Calculated properties

Sc3VO4Br4 (Fmm2), P = 1.5 GPa
functional: r2SCAN+D3(BJ)
largest atomic spin magnetic moment: 1.634 μ_B

TaNb3C2Sb2 (P3m1)
functional: hybrid DFT (HSE06)
near-Fermi-level density of states (DOS, window half-width ≈ 0.2 eV): 0.388 states/eV per atom

Co2FeCu7 (Pm)
functional: PET-OMat-S (machine-learned potential)
bulk elastic modulus: 150 GPa

TiNb3S8 (R3m)
functional: rVV10
E_f: -1.18 eV per atom

Sr3Al2SnGe (Imm2)
functional: BLYP
near-Fermi-level density of states (DOS, window half-width ≈ 0.2 eV): 0.293 states/eV per atom

Ca2LaC2 (R-3m)
functional: r2SCAN+rVV10
near-Fermi-level density of states (DOS, window half-width ≈ 0.2 eV): 1.529 states/eV per atom

Ba2CdH6 (Fm-3m)
functional: r2SCAN+D3(BJ)
mean atomic volume: 14.8 Å^3/atom

Fe2Rh6AlGa3 (I4mm)
functional: hybrid DFT (HSE06)
theoretical bandgap: 0.00 eV

C40 CrSi2 (P6222), -2% biaxial strain in the (0001) plane
functional: hybrid DFT (HSE06)
lowest ω_opt(Γ) (< 0 if imaginary): 225.2 1/cm

Ga2AsPSe6Te2 (P1)
functional: HLE17
remark: doubtful
average electron effective mass: 0.40 m0

TaPt3 (P4/mmm)
functional: DFT-PBEsol
electrical resistivity at 300 K: 10.4 uOhm cm

YZrAl6 (P-6m2)
functional: HISS+SOC
near-Fermi-level density of states (DOS, window half-width ≈ 0.2 eV): 0.149 states/eV per atom